Q: What does PBEsol ΔSCF on r²SCAN geometries give for a germanium atom occupying a magnesium lattice site in MgO (charge 0, atom: O with 5 Mg at 2.02 to 2.13 Å and 1 Ge at 2.23 Å, 2.2 Å from the defect) (remark: such values missed their lab check)?
A: The core-level O 1s binding-energy shift (relative to the perfect crystal) is -0.32 eV.

Task: estimate the HSE06 ΔSCF result for an O atom (bonded to 2 Si at 1.64 Å with an angle of 149°; 2.5 Å from the defect's centre; 2.9 Å into the amorphous SiO2 from the interface) at an O vacancy (charge 0; 0.9 Å into the amorphous SiO2 from the interface) in a stack of SiO2 on the (110) surface of Si0.75Ge0.25 constrained in plane to the silicon lattice (remark: atoms' shifts narrowly missed their lab check; one small model of the interface).
Answer: core-level O 1s binding-energy shift (relative to the mean line inside the amorphous SiO2 without the defect) -0.42 eV

Task: estimate the r²SCAN ΔSCF result for an O atom (of a hydroxyl; neighbours Ga at 1.88 Å (which has 4 O), Zn at 2.09 Å (4 O), Zn at 2.12 Å (5 O); H at 0.976 Å; 0.98 Å from the defect) at interstitial H (charge +1; as a hydroxyl; nearest metals Ga at 2.3 Å, Zn at 2.6 Å, Zn at 2.7 Å, Ga at 2.9 Å and In at 3.1 Å) in underdense amorphous InGaZnO4 of density 5.53 g/cm³ (remark: a learned potential made the glass; without the cell's charged background, about 0.2 eV higher per unit of positive charge).
Answer: core-level O 1s binding-energy shift (relative to its element's mean in the defect-free film) 2.58 eV

Task: estimate the HSE06 ΔSCF on r²SCAN geometries result for a hydroxyl's O at interstitial H (charge -1; with two electrons trapped on metals) in amorphous In-Ga-Zn oxide (In:Ga:Zn = 5:1:3) (remark: a learned potential made the glass; without the cell's charged background, about 0.2 eV higher per unit of positive charge; most sites may ionize in a larger cell; some sites aren't minima in HSE06; most sites include a lasting rearrangement of the glass; most sites are probably less stable than at charge +1).
Answer: core-level O 1s binding-energy shift (relative to its element's mean in the defect-free film, mean over 16 sites) 1.15 eV, core-level O 1s binding-energy shift (relative to its element's mean in the defect-free film, lowest of 16 sites) 0.21 eV, core-level O 1s binding-energy shift (relative to its element's mean in the defect-free film, highest of 16 sites) 2.07 eV, core-level O 1s binding-energy shift (relative to its element's mean in the defect-free film, mean over the 6 sites where it's bonded to 2 In and 1 Zn) 0.98 eV and core-level O 1s binding-energy shift (relative to its element's mean in the defect-free film, mean over the 3 sites where it's bonded to 3 In) 1.02 eV

Q: What does HSE06 ΔSCF give for the mean line of the regular O atoms inside the amorphous SiO2 on the channel's lower face in a stack of La-doped HfO2/SiO2 on Si(001) (remark: one small model of the interface; includes this model's interface dipole)?
A: The core-level O 1s binding-energy shift (relative to the mean line inside the amorphous SiO2 on the channel's upper face) is -0.21 eV.

Q: What does RPBE ΔSCF on r²SCAN+rVV10 geometries give for an O atom (bonded to H and C) of intact adsorbed EtCOOH on (111)-oriented CoSi2 with a bare surface ending in the atomic planes Si, Co, Si (adsorbate coverage of 0.91 per nm²) (remark: not checked against measurements; at best metastable, as a reacted form is lower)?
A: The core-level O 1s binding-energy shift (relative to O bonded to H and C in gaseous EtCOOH, after adding the adsorbate-free surface's work function) is -1.48 eV.

Q: What does LAK ΔSCF on r²SCAN geometries give for an O atom (neighbours Ga at 1.91 Å (which has 4 O), In at 2.16 Å (5 O), In at 2.18 Å (6 O), In at 2.33 Å (6 O); 2.5 Å from the defect) at an O vacancy (charge 0; the missing O was bonded to 3 In and 1 Ga; nearest metals In at 2.1 Å, In at 2.1 Å, Ga at 2.2 Å, In at 2.4 Å and In at 2.6 Å) in amorphous 3:1:1 indium-gallium-zinc oxide (remark: not checked against measurements; a learned potential made the glass; it may ionize in a larger cell)?
A: The core-level O 1s binding-energy shift (relative to its element's mean in the defect-free film) is 0.28 eV.

Task: estimate the HSE06 ΔSCF on r²SCAN geometries result for a platinum atom occupying a zirconium lattice site in monoclinic ZrO2 (P2_1/c) (charge -2, atom: O with 3 Zr at 2.04 to 2.16 Å, 3.1 Å from the defect) (remark: such values missed their lab check).
Answer: core-level O 1s binding-energy shift (relative to the same site in the perfect crystal) -1.16 eV and core-level O 1s binding-energy shift (relative to the mean over O's sites in the perfect crystal) -0.91 eV

Task: estimate the LAK ΔSCF on r²SCAN geometries result for an O atom (neighbours Ga at 1.87 Å (which has 5 O), Ga at 1.89 Å (5 O), Ga at 1.89 Å (4 O); 2.71 Å from the defect) at an O vacancy (charge +2; the missing O was bonded to 3 Ga; nearest metals Ga at 1.9 Å, Ga at 2.1 Å, Ga at 2.3 Å, Ga at 3.0 Å and Ga at 3.1 Å) in amorphous form of Ga2O3 (remark: not checked against measurements; a learned potential made the glass; includes a lasting rearrangement of the glass; without the cell's charged background, about 0.2 eV higher per unit of positive charge).
Answer: core-level O 1s binding-energy shift (relative to its element's mean in the defect-free film) 0.24 eV

Task: estimate the RPBE ΔSCF on r²SCAN+rVV10 geometries result for an O atom (bonded to C; O-C 1.17 Å; one of 2 alike) of intact adsorbed tricarbonyl(1,3-cyclohexadiene)ruthenium on clean (111) surface of copper (adsorbate coverage of 1.14 per nm²) (remark: not checked against measurements; at best metastable, as a reacted form is lower).
Answer: core-level O 1s binding-energy shift (relative to O bonded to C in gaseous Ru(chd)(CO)3, after adding the adsorbate-free surface's work function) -2.68 eV

Task: estimate the r²SCAN ΔSCF result for an arsenic atom occupying a silicon lattice site next to a fluorine atom occupying an oxygen lattice site in alpha-quartz SiO2 (P3_221) (charge 0, atom: O with 1 Si at 1.63 Å and 1 As at 1.79 Å, 1.7 Å from the defect) (remark: such values missed their lab check).
Answer: core-level O 1s binding-energy shift (relative to the perfect crystal) -0.77 eV, initial-state part of the O 1s shift (relative to the perfect crystal) -0.07 eV and final-state (screening) part of the O 1s shift (relative to the perfect crystal) -0.70 eV

Q: What does r²SCAN ΔSCF give for an O atom (neighbours Zn at 1.89 Å (which has 5 O), Zn at 2.06 Å (5 O), In at 2.14 Å (5 O), In at 2.47 Å (5 O); 2.85 Å from the defect) at interstitial H (charge -1; as H on metal; nearest metals In at 1.8 Å, In at 1.9 Å, Ga at 2.8 Å, In at 3.4 Å and Ga at 3.5 Å) in amorphous 2:1:1 indium-gallium-zinc oxide (remark: not checked against measurements; a learned potential made the glass; usually not the lowest form at this charge; without the cell's charged background, about 0.2 eV higher per unit of positive charge)?
A: The core-level O 1s binding-energy shift (relative to its element's mean in the defect-free film) is -0.86 eV.

Task: estimate the HSE06 ΔSCF on r²SCAN geometries result for the O atom (of those within 4 Å) whose 1s level changes most at an O vacancy holding one H (charge -1; with two electrons trapped on metals) in amorphous 2:3:1 indium-gallium-zinc oxide (remark: not checked against measurements; a learned potential made the glass; without the cell's charged background, about 0.2 eV higher per unit of positive charge; most sites may ionize in a larger cell; some sites include a lasting rearrangement of the glass; most sites are probably less stable than at charge +1).
Answer: core-level O 1s binding-energy shift (relative to its element's mean in the defect-free film, mean over 6 sites) -0.27 eV, core-level O 1s binding-energy shift (relative to its element's mean in the defect-free film, lowest of 6 sites) -0.72 eV and core-level O 1s binding-energy shift (relative to its element's mean in the defect-free film, highest of 6 sites) 0.48 eV

Task: estimate the r²SCAN ΔSCF result for F on O's site next to interstitial H in monoclinic HfO2 (P21/c) (charge -2, on the O site with 4 Hf at 2.14 to 2.25 Å, atom: O with 4 Hf at 2.10 to 2.33 Å and 1 F at 2.47 Å, 2.2 Å from the defect) (remark: such values missed their lab check).
Answer: core-level O 1s binding-energy shift (relative to the same site in the perfect crystal) -0.74 eV, core-level O 1s binding-energy shift (relative to the mean over O's sites in the perfect crystal) -0.49 eV, initial-state part of the O 1s shift (relative to the same site in the perfect crystal) -0.70 eV and final-state (screening) part of the O 1s shift (relative to the same site in the perfect crystal) -0.04 eV

Q: What does PBEsol ΔSCF on r²SCAN geometries give for a copper atom occupying a hafnium lattice site in ordered Hf0.5Zr0.5O2 (Pc) (polar orthorhombic phase, Hf and Zr in alternate (001) planes, charge -3, atom: O with 2 Zr at 2.05 to 2.17 Å and 1 Hf at 2.07 Å, 3.1 Å from the defect) (remark: such values missed their lab check)?
A: The core-level O 1s binding-energy shift (relative to the same site in the perfect crystal) is -1.11 eV and the core-level O 1s binding-energy shift (relative to the mean over O's sites in the perfect crystal) is -0.88 eV.

Task: estimate the r²SCAN ΔSCF on r²SCAN+rVV10 geometries result for a surface O atom (bonded to 3 La, and to Hf of the adsorbate; 0.5 Å above the adsorbate-free surface's top heavy atom) beside the adsorbed product of the step Hf(NMe2)4 → Hf(NMe2)3* + NMe2* on adsorbate-free hexagonal La2O3(0001) (adsorbate coverage of 0.83 per nm²) (remark: its lab check passed, but had no case like this; the substrate's O line converged slowly; the product may have lower forms; a little less sure, as it converged slowly).
Answer: core-level O 1s binding-energy shift (relative to the substrate's own line) 0.26 eV and final-state (screening) part of the O 1s shift (relative to the substrate's own line) 0.16 eV

Q: What does PBEsol ΔSCF on HSE06 geometries give for an O atom (bonded to 2 Si at 1.63 Å with an angle of 135°; 4.8 Å from the defect's centre; 4.0 Å into the amorphous SiO2 from the interface) at an O vacancy (charge 0; 3.5 Å into the amorphous SiO2 from the interface) in a stack of m-HfO2(001)/a-SiO2 heterostructure (remark: atoms' shifts narrowly missed their lab check; one small model of the interface; includes this model's interface dipole)?
A: The core-level O 1s binding-energy shift (relative to the mean line inside the monoclinic HfO2 without the defect) is 1.73 eV, the initial-state part of the O 1s shift (relative to the mean line inside the monoclinic HfO2 without the defect) is 0.20 eV and the final-state (screening) part of the O 1s shift (relative to the mean line inside the monoclinic HfO2 without the defect) is 1.53 eV.

Task: estimate the HSE06 ΔSCF on r²SCAN geometries result for an O atom (of a hydroxyl; neighbours In at 2.14 Å (which has 5 O), In at 2.22 Å (6 O), In at 2.33 Å (5 O); H at 1.001 Å; 1.0 Å from the defect) at interstitial H (charge +1; as a hydroxyl; nearest metals In at 2.5 Å, In at 2.6 Å, In at 2.7 Å, In at 2.9 Å and In at 3.0 Å) in amorphous ternary oxide containing indium and zinc in a mole ratio of 5 to 1 (remark: a learned potential made the glass; without the cell's charged background, about 0.2 eV higher per unit of positive charge).
Answer: core-level O 1s binding-energy shift (relative to its element's mean in the defect-free film) 1.84 eV

Q: What does r²SCAN ΔSCF on HSE06 geometries give for an O atom (bonded to 2 Si at 1.59 to 1.60 Å with an angle of 167°; 3.0 Å from the defect's centre; 5.9 Å into the amorphous SiO2 from the interface) at interstitial H (charge +1; 5.1 Å into the amorphous SiO2 from the interface) in a stack of SiO2 layer on the (111) surface of silicon (remark: atoms' shifts narrowly missed their lab check; one small model of the interface)?
A: The core-level O 1s binding-energy shift (relative to the same atom without the defect) is 0.80 eV.

Q: What does LAK ΔSCF on r²SCAN geometries give for an O atom (bonded to 1 Ta at 1.97 Å and 2 Hf at 2.02 to 2.32 Å; 2.1 Å into the amorphous HfO2 from the electrode's outer plane) in a stack of amorphous HfO2 between TaN(001) electrodes with 4.8 more O per nm² (remark: atoms' shifts narrowly missed their lab check; one small model of the interface; the stack has a lower, rebuilt form; the shift's zero is unsure by a few tenths of an eV)?
A: The core-level O 1s binding-energy shift (relative to the mean line 3 to 5.5 Å from the metal in the amorphous HfO2) is -0.46 eV.

Task: estimate the HSE06 ΔSCF on r²SCAN geometries result for antisite oxygen on the nitrogen sublattice next to a nitrogen monovacancy in Si2N2O (Cmc2_1) (charge -2, atom: O with 2 Si at 1.64 to 1.71 Å, part of the defect) (remark: such values missed their lab check).
Answer: core-level O 1s binding-energy shift (relative to the perfect crystal) -3.05 eV

Q: What does r²SCAN ΔSCF give for an O atom (neighbours Ga at 1.85 Å (which has 5 O), In at 2.03 Å (4 O), In at 2.14 Å (6 O)) in amorphous 4:1:1 indium-gallium-zinc oxide (pristine structure from quench run 2) (remark: not checked against measurements; a learned potential made the glass)?
A: The core-level O 1s binding-energy shift (relative to its element's mean in the defect-free film) is 0.06 eV.

Task: estimate the r²SCAN ΔSCF on r²SCAN+rVV10 geometries result for an O atom (bonded to C and Si, and to Al of the surface) of intact adsorbed SiMe3(OMe) on amorphous Al2O3 with 7.2 OH per nm² (coverage 0.90 per nm²) (remark: not checked against measurements; one small patch, and a learned potential made the glass; the surface is metastable, as it has a lower form).
Answer: core-level O 1s binding-energy shift (relative to O bonded to C and Si in gaseous SiMe3(OMe)) 1.01 eV, initial-state part of the O 1s shift (relative to O bonded to C and Si in gaseous SiMe3(OMe)) 2.08 eV and final-state (screening) part of the O 1s shift (relative to O bonded to C and Si in gaseous SiMe3(OMe)) -1.07 eV

Task: estimate the r²SCAN ΔSCF on HSE06 geometries result for an O atom (bonded to 2 Si at 1.62 to 1.63 Å with an angle of 132°; 4.6 Å into the amorphous Si4O5N2 from the interface) in a stack of Si4O5N2 layer on the (001) surface of silicon (remark: atoms' shifts narrowly missed their lab check; one small model of the interface).
Answer: core-level O 1s binding-energy shift (relative to the mean line inside the amorphous Si4O5N2) -0.01 eV